Computed values

formula  system  theory  remark  activation energy from the adsorbed state [eV]  transition-state energy minus the sum of the isolated reactant energies [eV]  backward activation energy Ea,b [eV]
α-quartz SiO2(0001) with 9.7 geminal silanols per nm²  etch step (*O)2SiF2 + H2(g) → (*O)SiHF2 + *OH (H2 breaking the Si-O back bond), 1.44 nm² cell  r2SCAN+rVV10  this method missed its lab check on barriers; a higher saddle may lie on the way; a lower path may exist  2.49  2.41  1.40
H-Si(110) surface with each top Si atom singly terminated  etch step (*Si)(*SiH)2Si(OH) + H2O(g) → (*Si)(*SiH)Si(OH)2 + *SiH2 (H2O breaking the Si-Si chain bond), 1.25 nm² surface cell  RPBE//r2SCAN+rVV10  r2SCAN+rVV10 missed its lab check on barriers  2.30  2.19  1.24